Relaxed structures from a DFT study of these cases:
- an O vacancy with added N near the interface of amorphous La2O3 on amorphous HfO2
- an O vacancy near the interface of amorphous La2O3 on amorphous HfO2

They can include metastable forms and reference structures, such as a clean host or a free molecule. Learned potentials proposed many of the starting structures, and made any amorphous part.

A periodic cell (Hf40La36NO133, charge +4, net moment 1 μB), relaxed in r2SCAN:
210
Lattice="11 0 0 0 11 0 0 0 24.8596" pbc="T T T"
La 1.939 9.275 0.031
O 8.249 2.223 0.346
O 4.442 6.186 0.306
Hf 9.64 7.17 0.328
La 1.147 4.824 0.441
O 0.546 7.486 0.818
La 7.638 10.602 0.926
O 0.667 10.892 0.868
La 4.469 1.97 1.126
La 7.503 4.411 1.4
O 0.253 3.022 1.541
O 8.864 8.575 1.458
O 5.927 8.595 1.582
O 9.484 5.657 1.674
O 2.893 8.626 1.99
O 6.047 0.584 2.326
O 4.542 3.711 2.609
La 4.06 6.042 2.761
O 1.606 5.611 2.913
La 0.739 0.808 2.955
O 6.434 5.898 3.008
O 3.241 0.872 3.16
La 0.963 7.894 3.242
La 4.569 9.794 3.182
O 9.396 0.195 3.412
La 7.768 7.759 3.379
O 8.076 3.503 3.487
La 10.535 4.236 3.594
La 7.534 1.28 4.082
O 1.053 9.986 4.39
O 0.987 2.618 4.511
La 3.449 2.781 4.548
O 9.882 7.689 4.517
O 6.652 9.4 4.541
O 3.84 8.1 4.827
La 6.492 4.591 5.001
O 4.105 5.076 5.025
O 5.758 2.421 5.608
La 9.844 10.028 5.624
O 7.336 6.607 5.76
O 9.983 4.281 5.855
O 0.612 7.539 6.08
La 2.615 10.424 6.128
O 8.519 0.883 6.242
La 2.699 6.326 6.443
La 5.68 8.202 6.421
O 2.761 1.818 6.683
La 9.507 6.389 6.654
La 0.426 2.552 6.862
O 5.033 10.376 7.053
O 0.545 10.711 7.118
La 6.595 1.089 7.473
O 9.151 8.717 7.611
O 1.657 4.477 7.653
O 2.95 8.525 7.653
O 4.408 5.603 7.923
La 3.893 3.297 8.23
La 0.557 8.763 8.463
O 6.427 2.972 8.971
O 9.604 5.97 8.961
O 5.876 8.037 8.976
O 0.467 2.219 9.282
La 4.258 9.794 9.265
O 7.419 0.055 9.547
O 4.258 1.137 9.509
La 8.017 8.74 9.639
La 7.788 4.714 9.854
La 0.576 4.851 9.883
O 1.739 7.018 9.945
O 1.999 10.169 9.904
La 4.004 6.476 9.977
La 9.646 0.875 10.246
O 10.208 9.526 10.346
O 3.101 4.013 10.372
La 2.102 1.304 10.641
O 9.507 3.562 10.676
La 6.041 1.628 11.076
O 3.932 8.538 11.508
O 7.633 6.259 11.658
La 1.313 8.766 11.684
O 6.449 3.79 11.853
O 0.065 1.15 12.213
O 8.282 1.428 12.186
O 3.803 1.558 12.317
O 10.791 7.027 12.332
O 7.722 9.729 12.302
O 1.064 4.607 12.411
O 4.602 5.882 12.386
La 3.291 3.841 12.793
La 9.97 3.172 12.886
La 8.725 7.854 13.043
Hf 6.478 5.349 13.059
O 2.019 10.62 13.18
Hf 4.264 7.744 13.287
O 2.274 7.476 13.54
Hf 8.045 0.136 13.642
O 5.967 0.784 13.632
O 6.26 7.412 13.748
Hf 0.805 6.145 13.763
Hf 3.76 0.315 13.956
O 9.884 9.916 14.11
Hf 0.426 0.463 14.16
O 4.417 9.45 14.426
O 5.335 4.225 14.506
O 9.641 1.473 14.602
O 1.214 2.291 14.556
N 7.843 3.391 14.633
O 10.614 4.647 14.701
O 7.904 5.928 14.728
O 2.445 5.007 14.854
O 3.922 2.024 15.008
O 10.366 7.33 15.032
Hf 5.923 2.167 15.151
O 7.638 9.131 15.418
O 4.454 7.042 15.468
O 7.551 0.908 15.71
O 8.265 3.569 15.808
Hf 6.597 7.266 15.779
Hf 1.131 3.718 15.936
O 2.675 10.795 15.87
Hf 4.146 4.926 16.117
Hf 9.492 5.683 16.099
Hf 9.695 9.006 16.07
O 10.985 10.956 16.226
O 5.204 0.411 16.393
Hf 3.857 9.025 16.374
Hf 9.401 1.379 16.735
O 5.438 3.093 16.938
O 2.886 3.461 16.899
O 0.415 5.671 16.881
O 8.588 7.318 16.96
Hf 6.793 10.379 17.02
O 10.718 2.898 17.144
O 5.705 8.596 17.144
O 5.943 5.645 17.19
O 2.192 8.325 17.21
Hf 3.671 1.57 17.264
O 8.777 10.463 17.469
O 3.35 6.032 17.629
Hf 1.438 10.3 17.592
O 10.811 8.944 17.757
O 8.746 4.964 17.936
Hf 7.056 3.834 18.003
O 1.798 1.345 18.05
O 7.967 2.066 18.066
O 3.541 10.329 18.175
Hf 1.428 6.572 18.347
O 1.411 4.527 19.018
Hf 4.788 6.257 19.005
O 6.256 10.372 18.965
O 10.074 1.062 19.056
O 4.556 1.703 19.155
Hf 0.557 2.663 19.184
O 8.48 8.478 19.238
Hf 8.883 6.511 19.252
Hf 9.838 10.004 19.356
O 6.822 6.486 19.614
O 10.848 6.962 19.642
O 0.917 10.331 19.576
O 4.426 4.537 19.841
O 6.993 3.468 19.896
Hf 4.456 10.788 19.948
O 2.741 6.637 20.079
O 4.774 7.984 20.057
Hf 6.676 8.645 20.141
O 9.922 3.336 20.276
Hf 8.437 1.878 20.362
O 1.698 2.623 20.847
Hf 5.197 2.841 20.84
O 8.467 10.78 20.766
Hf 2.409 4.684 20.863
O 3.136 9.659 21.122
O 10.332 9.137 21.247
O 9.043 5.881 21.27
O 5.741 9.984 21.391
O 0.621 5.246 21.493
Hf 1.215 9.97 21.49
O 6.693 1.689 21.614
O 4.108 1.068 21.654
O 7.54 7.956 21.782
Hf 3.612 7.672 21.859
Hf 10.806 7.061 21.965
O 3.688 3.505 22.082
Hf 10.115 4.067 22.276
O 6.08 4.262 22.274
O 9.081 2.216 22.352
O 1.531 8.145 22.431
Hf 7.324 5.957 22.491
Hf 8.528 9.601 22.543
O 2.973 5.871 22.581
O 1.085 0.448 22.721
O 5.36 6.716 22.684
Hf 2.443 2.045 22.889
Hf 4.994 10.745 23.124
O 0.643 3.159 23.359
O 8.38 4.406 23.395
O 9.668 8.127 23.364
Hf 7.246 2.582 23.468
Hf 4.474 4.793 23.634
O 4.109 8.855 23.632
O 10.58 5.791 23.654
O 6.704 9.461 23.826
O 9.056 10.798 23.938
O 3.363 0.608 24.131
O 6.06 1.001 24.211
O 7.408 6.646 24.437
O 3.056 3.463 24.485
La 10.452 1.501 24.581
Hf 5.693 7.791 24.641
O 5.852 3.641 24.7

A periodic cell (Hf40La36NO133, charge +3), relaxed in r2SCAN:
210
Lattice="11 0 0 0 11 0 0 0 24.8596" pbc="T T T"
La 1.947 9.214 0.061
O 8.251 2.207 0.335
O 4.423 6.18 0.291
Hf 9.606 7.132 0.304
La 1.114 4.795 0.465
O 0.515 7.455 0.796
La 7.621 10.592 0.933
O 0.676 10.846 0.867
La 4.427 1.945 1.118
La 7.49 4.395 1.412
O 8.825 8.536 1.421
O 0.269 2.963 1.535
O 9.509 5.575 1.605
O 5.884 8.617 1.558
O 2.861 8.568 2.028
O 6.03 0.6 2.317
O 4.331 3.713 2.527
La 4.004 6.031 2.765
O 1.522 5.599 2.926
La 0.743 0.756 2.964
O 6.386 5.849 2.992
O 3.233 0.84 3.168
La 0.801 7.861 3.228
La 4.538 9.784 3.197
O 9.384 0.193 3.371
La 7.71 7.78 3.387
O 8.046 3.487 3.496
La 10.515 4.177 3.596
La 7.517 1.246 4.094
O 9.779 7.743 4.401
O 1.049 9.93 4.416
O 0.974 2.569 4.505
La 3.432 2.78 4.545
O 6.65 9.491 4.547
O 3.891 8.166 4.917
La 6.486 4.62 5.03
O 4.107 5.06 4.992
O 5.754 2.434 5.606
La 9.854 10.011 5.625
O 7.322 6.643 5.741
O 10.034 4.299 5.85
O 8.573 0.919 6.24
La 2.632 10.397 6.165
La 2.726 6.388 6.488
O 0.702 7.487 6.48
La 5.729 8.26 6.465
La 9.588 6.468 6.575
O 2.759 1.798 6.676
La 0.431 2.528 6.861
O 5.071 10.427 7.101
O 0.565 10.719 7.126
La 6.643 1.111 7.473
O 9.093 8.766 7.587
O 1.713 4.438 7.683
O 3.091 8.534 7.766
O 4.478 5.591 7.956
La 3.904 3.311 8.204
La 0.608 8.745 8.475
O 9.596 6.07 8.939
O 6.477 2.981 8.969
O 5.911 8.034 9.027
O 0.433 2.207 9.273
La 4.329 9.841 9.323
O 4.265 1.199 9.514
O 7.402 0.059 9.555
La 8.063 8.697 9.622
La 7.787 4.785 9.787
La 0.581 4.898 9.828
O 2.048 10.206 9.944
La 4.028 6.516 9.964
O 1.754 7.026 9.977
La 9.631 0.859 10.225
O 3.109 4.003 10.38
O 10.204 9.548 10.399
La 2.106 1.353 10.607
O 9.504 3.644 10.611
La 6.053 1.678 11.059
O 3.937 8.567 11.532
O 7.65 6.314 11.631
La 1.334 8.801 11.693
O 6.467 3.842 11.816
O 0.052 1.187 12.205
O 8.285 1.458 12.155
O 3.791 1.561 12.329
O 10.797 7.065 12.34
O 7.677 9.763 12.324
O 1.077 4.647 12.392
O 4.598 5.905 12.395
La 9.957 3.261 12.808
La 3.298 3.859 12.768
Hf 6.486 5.399 13.019
La 8.726 7.902 13.034
Hf 4.266 7.771 13.305
O 1.994 10.638 13.272
Hf 8.014 0.181 13.622
O 2.276 7.501 13.559
O 5.973 0.82 13.668
O 6.265 7.443 13.738
Hf 0.809 6.17 13.757
Hf 3.778 0.374 13.99
Hf 0.392 0.524 14.111
O 9.83 9.995 14.126
O 4.405 9.479 14.447
O 5.476 4.234 14.528
O 9.568 1.623 14.615
O 1.232 2.3 14.55
N 7.987 3.189 14.597
O 10.625 4.656 14.68
O 7.913 5.939 14.692
O 2.469 5 14.84
O 3.981 2.073 15.028
O 10.356 7.347 15.019
Hf 6.03 2.191 15.213
O 7.637 9.088 15.448
O 4.471 7.034 15.459
O 7.591 0.837 15.754
O 8.124 3.644 15.78
Hf 6.593 7.247 15.77
Hf 1.125 3.728 15.925
O 2.721 10.852 15.931
Hf 4.161 4.896 16.103
Hf 9.469 5.649 16.073
Hf 9.694 9 16.068
O 10.977 10.976 16.207
O 5.229 0.399 16.429
Hf 3.869 9.044 16.392
Hf 9.405 1.342 16.8
O 2.869 3.459 16.895
O 0.408 5.672 16.858
O 5.403 3.092 16.978
O 8.61 7.288 16.976
Hf 6.799 10.341 17.039
O 10.701 2.903 17.128
Hf 3.676 1.571 17.248
O 5.949 5.629 17.186
O 2.193 8.329 17.182
O 5.702 8.56 17.169
O 8.78 10.423 17.5
O 3.353 6.016 17.6
Hf 1.44 10.314 17.591
O 10.824 8.949 17.746
O 8.739 4.933 17.917
Hf 7.041 3.824 18.01
O 1.801 1.346 18.064
O 7.953 2.045 18.085
O 3.537 10.299 18.205
Hf 1.429 6.569 18.32
O 10.087 1.043 19.013
O 1.408 4.525 18.997
Hf 4.786 6.252 18.986
O 6.262 10.356 18.982
O 4.558 1.691 19.16
Hf 0.562 2.665 19.173
Hf 8.885 6.496 19.222
O 8.483 8.462 19.247
Hf 9.849 9.981 19.362
O 6.821 6.472 19.598
O 10.848 6.951 19.615
O 0.925 10.313 19.582
O 4.434 4.531 19.823
O 7.001 3.462 19.907
Hf 4.462 10.783 19.953
O 2.738 6.63 20.053
O 4.771 7.966 20.058
Hf 6.673 8.623 20.14
O 9.922 3.309 20.27
Hf 8.43 1.863 20.369
O 1.694 2.622 20.835
Hf 5.198 2.833 20.836
Hf 2.411 4.682 20.846
O 8.486 10.775 20.768
O 3.144 9.655 21.139
O 9.039 5.869 21.248
O 10.336 9.117 21.249
O 5.745 9.968 21.395
O 0.617 5.226 21.47
Hf 1.219 9.952 21.498
O 6.692 1.675 21.609
O 4.111 1.062 21.656
O 7.532 7.939 21.78
Hf 3.615 7.659 21.855
Hf 10.801 7.04 21.952
O 3.682 3.498 22.061
Hf 10.115 4.049 22.272
O 6.068 4.248 22.275
O 9.076 2.198 22.351
O 1.529 8.122 22.426
Hf 7.318 5.938 22.475
Hf 8.519 9.584 22.546
O 2.972 5.858 22.558
O 1.072 0.447 22.704
O 5.356 6.703 22.673
Hf 2.437 2.039 22.876
Hf 4.984 10.728 23.122
O 9.652 8.097 23.346
O 0.628 3.139 23.356
O 8.374 4.392 23.375
Hf 7.242 2.568 23.472
Hf 4.462 4.777 23.636
O 10.578 5.769 23.628
O 4.105 8.836 23.63
O 6.701 9.445 23.82
O 9.055 10.77 23.945
O 3.349 0.593 24.119
O 6.053 0.984 24.202
O 7.397 6.62 24.427
O 3.04 3.445 24.454
La 10.46 1.465 24.585
Hf 5.688 7.775 24.637
O 5.842 3.624 24.703

A periodic cell (Hf40La36NO133, charge +3, net moment 2 μB), relaxed in r2SCAN:
210
Lattice="11 0 0 0 11 0 0 0 24.8596" pbc="T T T"
La 1.942 9.213 0.065
O 8.249 2.213 0.334
O 4.426 6.184 0.294
Hf 9.602 7.133 0.307
La 1.111 4.798 0.471
O 0.51 7.457 0.806
La 7.619 10.592 0.933
O 0.676 10.851 0.866
La 4.431 1.946 1.12
La 7.481 4.393 1.42
O 8.819 8.539 1.42
O 0.264 2.962 1.538
O 9.497 5.579 1.61
O 5.884 8.622 1.555
O 2.861 8.566 2.027
O 6.03 0.598 2.319
O 4.367 3.707 2.538
La 4.007 6.029 2.77
O 1.527 5.585 2.914
La 0.741 0.752 2.966
O 6.385 5.852 2.997
O 3.233 0.838 3.166
La 0.81 7.85 3.241
La 4.54 9.78 3.196
O 9.383 0.19 3.374
La 7.715 7.775 3.388
O 8.043 3.483 3.501
La 10.512 4.169 3.598
La 7.515 1.241 4.099
O 9.782 7.733 4.401
O 1.049 9.922 4.414
O 0.977 2.564 4.506
La 3.434 2.773 4.547
O 6.649 9.484 4.547
O 3.89 8.151 4.904
La 6.481 4.614 5.034
O 4.103 5.054 4.992
O 5.755 2.428 5.617
La 9.852 9.999 5.624
O 7.325 6.636 5.74
O 10.036 4.285 5.851
O 8.572 0.904 6.242
La 2.634 10.389 6.161
La 2.725 6.368 6.495
O 0.702 7.464 6.472
La 5.726 8.248 6.46
La 9.585 6.45 6.583
O 2.762 1.782 6.673
La 0.433 2.517 6.864
O 5.075 10.415 7.098
O 0.568 10.704 7.12
La 6.647 1.101 7.48
O 9.104 8.745 7.591
O 1.718 4.415 7.685
O 3.094 8.519 7.753
O 4.482 5.567 7.956
La 3.902 3.29 8.211
La 0.612 8.731 8.466
O 9.597 6.019 8.945
O 6.494 2.96 8.986
O 5.915 8.022 9.022
O 0.435 2.191 9.279
La 4.328 9.823 9.316
O 4.271 1.18 9.516
O 7.416 0.042 9.56
La 8.064 8.693 9.623
La 7.804 4.748 9.825
La 0.587 4.868 9.849
O 2.05 10.186 9.932
La 4.038 6.496 9.963
O 1.761 7.003 9.971
La 9.645 0.845 10.245
O 3.105 3.996 10.382
O 10.213 9.53 10.389
La 2.108 1.325 10.621
O 9.524 3.609 10.672
La 6.057 1.649 11.066
O 3.949 8.552 11.528
O 7.645 6.271 11.662
La 1.329 8.777 11.68
O 6.452 3.804 11.85
O 0.075 1.157 12.217
O 8.292 1.441 12.187
O 3.8 1.557 12.324
O 10.793 7.041 12.335
O 7.71 9.743 12.325
O 1.066 4.615 12.406
O 4.611 5.891 12.389
La 3.297 3.85 12.769
La 9.974 3.187 12.861
La 8.729 7.874 13.037
Hf 6.488 5.358 13.053
O 2.019 10.609 13.209
Hf 4.268 7.747 13.295
O 2.279 7.478 13.546
Hf 8.045 0.153 13.644
O 5.97 0.797 13.638
Hf 0.807 6.15 13.753
O 6.266 7.42 13.754
Hf 3.762 0.321 13.957
O 9.878 9.928 14.119
Hf 0.423 0.474 14.152
O 4.421 9.457 14.437
O 5.346 4.229 14.509
O 9.645 1.489 14.608
O 1.228 2.289 14.56
N 7.852 3.395 14.626
O 10.617 4.65 14.696
O 7.908 5.933 14.729
O 2.451 5.008 14.852
O 3.929 2.026 15.017
O 10.366 7.337 15.033
Hf 5.928 2.175 15.154
O 7.64 9.131 15.429
O 4.46 7.045 15.474
O 7.554 0.911 15.714
O 8.263 3.574 15.805
Hf 6.601 7.267 15.781
Hf 1.134 3.722 15.928
O 2.689 10.808 15.89
Hf 4.147 4.925 16.111
Hf 9.495 5.686 16.094
Hf 9.697 9.01 16.07
O 10.991 10.957 16.227
O 5.211 0.412 16.403
Hf 3.864 9.033 16.381
Hf 9.407 1.381 16.731
O 5.439 3.094 16.943
O 2.887 3.461 16.898
O 0.418 5.675 16.875
O 8.593 7.317 16.963
Hf 6.798 10.381 17.024
O 10.722 2.901 17.142
O 5.945 5.644 17.189
O 2.194 8.327 17.206
O 5.71 8.596 17.154
Hf 3.668 1.567 17.261
O 8.782 10.466 17.47
O 3.349 6.031 17.623
Hf 1.439 10.3 17.596
O 10.813 8.944 17.758
O 8.749 4.964 17.931
Hf 7.059 3.835 18.004
O 1.798 1.343 18.058
O 7.973 2.068 18.066
O 3.541 10.323 18.184
Hf 1.429 6.573 18.341
O 1.41 4.527 19.009
Hf 4.788 6.256 18.999
O 6.258 10.38 18.968
O 10.079 1.057 19.059
O 4.554 1.702 19.153
Hf 0.552 2.665 19.181
Hf 8.882 6.513 19.246
O 8.478 8.48 19.233
Hf 9.841 10.002 19.36
O 6.819 6.484 19.606
O 10.847 6.96 19.635
O 0.92 10.32 19.582
O 4.426 4.537 19.833
O 6.993 3.47 19.895
O 4.77 7.985 20.048
Hf 4.455 10.79 19.951
O 2.738 6.637 20.071
Hf 6.672 8.644 20.133
O 9.917 3.332 20.272
Hf 8.434 1.872 20.365
O 1.69 2.624 20.842
Hf 5.196 2.841 20.838
O 8.464 10.774 20.766
Hf 2.408 4.683 20.856
O 3.137 9.659 21.129
O 10.329 9.131 21.248
O 9.037 5.88 21.257
O 5.738 9.981 21.388
O 0.616 5.233 21.48
Hf 1.213 9.96 21.499
O 4.108 1.067 21.649
O 6.691 1.687 21.606
O 7.53 7.95 21.77
Hf 3.61 7.665 21.854
Hf 10.802 7.048 21.959
O 3.68 3.5 22.069
O 9.078 2.201 22.348
Hf 10.113 4.054 22.276
O 6.064 4.258 22.271
O 1.526 8.133 22.43
Hf 7.312 5.947 22.475
Hf 8.517 9.589 22.545
O 2.97 5.864 22.568
O 1.069 0.452 22.707
O 5.352 6.714 22.668
Hf 2.432 2.044 22.881
Hf 4.982 10.735 23.12
O 9.649 8.102 23.349
O 0.627 3.144 23.36
O 8.369 4.398 23.371
Hf 7.242 2.573 23.471
Hf 4.459 4.782 23.639
O 10.574 5.773 23.634
O 4.101 8.845 23.629
O 6.697 9.45 23.814
O 9.051 10.776 23.945
O 3.35 0.6 24.116
O 6.053 0.988 24.2
O 7.392 6.627 24.423
O 3.039 3.451 24.462
La 10.457 1.468 24.587
Hf 5.683 7.782 24.635
O 5.841 3.627 24.699

A periodic cell (Hf40La36NO133, charge +2, net moment 1 μB), relaxed in r2SCAN:
210
Lattice="11 0 0 0 11 0 0 0 24.8596" pbc="T T T"
La 1.944 9.245 0.032
O 8.247 2.221 0.338
O 4.424 6.201 0.283
Hf 9.609 7.158 0.28
La 1.121 4.814 0.424
O 0.523 7.476 0.775
La 7.605 10.61 0.9
O 0.675 10.866 0.873
La 4.441 1.97 1.101
La 7.512 4.403 1.386
O 8.849 8.57 1.414
O 0.267 2.985 1.535
O 5.896 8.632 1.543
O 9.498 5.626 1.62
O 2.859 8.595 2.013
O 6.036 0.615 2.326
O 4.357 3.71 2.549
La 4.005 6.03 2.745
O 1.528 5.611 2.905
La 0.76 0.763 2.967
O 6.388 5.857 2.969
O 3.242 0.835 3.194
La 0.797 7.866 3.189
La 4.55 9.786 3.181
O 9.428 0.221 3.439
La 7.734 7.771 3.351
O 8.057 3.49 3.485
La 10.537 4.175 3.582
La 7.531 1.248 4.099
O 9.789 7.736 4.401
O 1.045 9.919 4.414
O 1.009 2.579 4.515
O 6.683 9.479 4.535
La 3.454 2.77 4.562
O 3.916 8.175 4.908
La 6.483 4.622 4.996
O 4.108 5.074 4.982
O 5.785 2.436 5.635
La 9.853 9.99 5.63
O 7.337 6.623 5.726
O 10.05 4.261 5.847
La 2.624 10.372 6.147
O 8.534 0.874 6.271
La 5.755 8.258 6.43
La 2.742 6.345 6.514
O 0.715 7.429 6.488
La 9.605 6.432 6.561
O 2.777 1.769 6.681
La 0.463 2.518 6.881
O 5.074 10.409 7.091
O 0.563 10.687 7.131
La 6.624 1.095 7.492
O 9.122 8.701 7.611
O 1.741 4.39 7.703
O 3.071 8.51 7.735
O 4.485 5.503 7.985
La 3.873 3.252 8.28
La 0.604 8.7 8.488
O 9.626 5.931 8.915
O 5.905 8 9.009
O 6.5 2.892 9.144
O 0.505 2.191 9.322
La 4.277 9.76 9.293
O 4.269 1.102 9.55
O 7.417 10.972 9.546
La 8.05 8.673 9.636
La 7.879 4.71 9.767
La 0.625 4.827 9.921
La 4.044 6.469 9.992
O 1.772 6.986 9.975
O 2.019 10.162 9.956
La 9.711 0.82 10.258
O 3.111 3.999 10.427
O 10.204 9.475 10.426
La 2.127 1.278 10.746
O 9.516 3.571 10.692
La 6.073 1.382 11.068
O 3.943 8.53 11.54
O 7.659 6.202 11.611
La 1.346 8.769 11.732
O 8.338 1.327 12.124
O 6.394 3.564 12.134
O 0.095 1.152 12.241
O 3.865 1.58 12.348
O 10.824 6.998 12.333
O 7.695 9.691 12.339
O 4.641 5.882 12.353
O 1.066 4.584 12.452
La 3.304 3.859 12.841
La 9.943 3.161 12.929
La 8.806 7.869 13.041
Hf 6.549 5.499 13.107
N 7.219 3.434 13.24
O 2.087 10.678 13.194
Hf 4.256 7.732 13.324
O 6.038 0.8 13.643
O 2.275 7.448 13.563
Hf 8.074 0.108 13.66
Hf 0.783 6.133 13.827
O 6.29 7.441 13.762
Hf 3.889 0.381 14.019
O 9.92 9.879 14.125
Hf 0.494 0.474 14.209
O 4.397 9.444 14.411
O 5.349 4.413 14.54
O 9.614 1.454 14.573
O 1.26 2.298 14.603
O 10.617 4.587 14.729
O 7.905 5.921 14.742
O 2.436 5.023 14.887
O 4.139 2.09 15.018
Hf 6.221 2.436 15.015
O 10.328 7.27 15.009
O 4.495 7.075 15.493
O 7.663 9.084 15.463
O 7.499 0.872 15.698
Hf 6.622 7.249 15.829
O 2.655 10.897 15.849
O 8.055 3.44 16.015
Hf 1.15 3.72 15.998
Hf 4.152 4.942 16.142
Hf 9.377 5.437 16.13
Hf 9.714 8.942 16.081
O 10.975 10.998 16.229
O 5.094 0.099 16.385
Hf 3.938 9.121 16.398
Hf 9.309 1.464 16.709
O 5.451 3.021 16.889
O 2.929 3.468 16.897
O 0.38 5.681 16.871
O 8.604 7.2 16.983
Hf 6.814 10.369 17.049
O 10.671 2.95 17.15
Hf 3.74 1.562 17.191
O 5.948 5.614 17.229
O 2.228 8.394 17.17
O 5.755 8.544 17.226
O 8.819 10.464 17.433
O 3.339 6.069 17.631
Hf 1.44 10.347 17.568
O 10.842 8.917 17.753
Hf 7.11 3.722 17.86
O 1.822 1.408 18.007
O 8.778 4.919 18.049
O 7.871 1.858 18.17
O 3.495 10.366 18.214
Hf 1.406 6.62 18.299
O 1.406 4.536 18.988
Hf 4.811 6.27 18.99
O 6.232 10.392 18.979
O 10.086 1.085 19.05
O 4.573 1.722 19.13
Hf 0.56 2.661 19.174
Hf 8.868 6.535 19.221
O 8.454 8.519 19.189
Hf 9.829 10.037 19.319
O 10.84 6.969 19.64
O 0.909 10.366 19.558
O 6.822 6.528 19.655
O 4.413 4.57 19.839
O 7.009 3.45 19.852
Hf 4.444 10.824 19.946
O 4.758 7.993 20.048
O 2.702 6.667 20.07
Hf 6.664 8.664 20.127
Hf 8.416 1.889 20.334
O 9.924 3.322 20.293
O 1.698 2.632 20.837
Hf 5.227 2.87 20.793
Hf 2.408 4.702 20.828
O 8.463 10.786 20.753
O 3.124 9.68 21.122
O 10.325 9.144 21.217
O 9.041 5.89 21.262
O 5.72 9.989 21.389
O 0.617 5.235 21.481
Hf 1.2 9.983 21.47
O 4.104 1.089 21.644
O 6.684 1.694 21.619
Hf 3.594 7.684 21.827
O 7.542 7.982 21.771
Hf 10.807 7.056 21.924
O 3.692 3.521 22.05
Hf 10.1 4.065 22.268
O 6.078 4.278 22.258
O 9.072 2.219 22.382
O 1.52 8.158 22.416
Hf 7.317 5.971 22.453
Hf 8.539 9.61 22.518
O 2.967 5.883 22.563
O 1.076 0.462 22.702
O 5.353 6.733 22.661
Hf 2.442 2.065 22.858
Hf 4.984 10.758 23.109
O 9.672 8.124 23.329
O 0.63 3.159 23.357
O 8.362 4.424 23.387
Hf 7.245 2.593 23.453
Hf 4.466 4.803 23.607
O 10.577 5.787 23.633
O 4.099 8.868 23.621
O 6.695 9.475 23.808
O 9.064 10.777 23.945
O 3.351 0.622 24.117
O 6.051 1.009 24.207
O 3.046 3.471 24.45
O 7.403 6.661 24.41
La 10.456 1.484 24.571
Hf 5.68 7.799 24.612
O 5.839 3.651 24.696
